Calculated properties

Crystal  Symmetry  Functional  Remark  ΔE_f [eV per atom]
La₄SiSeS₂  P2/m  rSCAN  doubtful: it includes the strain energy of another functional's geometry  -2.02
TiTaWAl  P4mm  hybrid DFT (HSE06)  doubtful: it includes the strain energy of another functional's geometry  -0.26
Ga2Al5P7  R3m  DFT (r2SCAN)  -  -0.68
Ti₃C₂V  P6₃/mmc  DFT (PBEsol)  -  -0.55
MoP  P6₃/mmc  MS2  -  -0.54
CsIrSe₂  P3̄m1  optB86b-vdW  -  -0.61
ordered AuGaSe₁.₅S₀.₅  Cm  DFT (PBEsol)  -  -0.32
MgBiS₂I  C2/m  PET-OMat-S (machine-learned potential)  -  -0.81
LaNi₂B₂C  I4/mmm  DFT (PBEsol)  -  -0.47
KAgCu2Br4  I222  DFT (PBEsol)  -  -0.71
TaRuNiCu  I4̄m2  r2SCAN-L  -  -0.16
HfOsIrAl  F-43m  DFT (r2SCAN)  -  -0.95
IrPtNi₂Ge₂  P4mm  DFT (LDA)  doubtful: it includes the strain energy of another functional's geometry  -0.31
Ba₄GeS₅  I4  hybrid DFT (HSE06)  doubtful: it includes the strain energy of another functional's geometry  -1.83
Zr₂Ge  P4/nmm  rev-vdW-DF2  -  -0.70
CsRbAgSb  P2₁/m  DFT (PBEsol)  -  -0.37
Ti₂TaVC₂  Cm  AM05  -  -0.57
CsInCl2  C2/c  rSCAN  doubtful: it includes the strain energy of another functional's geometry  -1.57
In4AsSb3  R3m  MS-PBEl  doubtful: it includes the strain energy of another functional's geometry  -0.13
NaCu3SSe  P3m1  DFT (r2SCAN)  -  -0.45
PdIrGe₂  Pmc2₁  DFT (r2SCAN)  -  -0.41
RhAlCu₄  P4/mmm  PET-OMAD-S (machine-learned potential)  -  -0.07
SrLi₂Te₂  I4/mmm  DFT (LDA)  -  -1.31
Sn₃Pb₂SeTe₄  C2/m  optB88-vdW  doubtful: it includes the strain energy of another functional's geometry  -0.39
K₄GaBr₅  I4  PET-MAD-S 1.6 (machine-learned potential)  -  -1.78
W₂VS₅Te  Cm  r2SCAN+D3(BJ)  -  -0.86
Na₄AuHCl₂  P2/m  DFT (PBEsol)  -  -0.90
ordered Hg₀.₅Zn₀.₅Se  R3m  MS-B86bl  -  -0.38
ZrAuGa₂  P4/mmm  PET-MAD-S 1.6 (machine-learned potential)  -  -0.54
La₃ScS  Pm3̄m  hybrid DFT (HSE06)  -  -0.75
PtCu₂Al  P2/m  DFT (r2SCAN)  -  -0.44
ZrTaNb₂N₄  P3m1  DFT (PBEsol)  -  -1.44